1. aluminum bromide (AlBr3) (P2_1/c): RPBE//rev-vdW-DF2 (remark: not checked against measurements) harmonic-phonon reaction enthalpy for formation from solid Al and Br2 gas (298 K, 1 bar) -1.093 eV per atom